First-principles data

LDA gives gadolinium-doped tetragonal Hf$_{0.5}$Zr$_{0.5}$O$_2$ (space group P42/nmc) with Gd on 6.25% of its cation sites and compensating vacancies on 1.56% of its O sites (Hf$_{15}$Zr$_{15}$Gd$_2$O$_{63}$ SQS supercell, one configuration, matched to the polar phase's (001) plane at 0% biaxial strain, own lowest-energy orientation) (remark: the same calculation in r2SCAN+rVV10 missed its lab check) an energy above the polar Pca2_1 film of 17.4 meV per formula unit.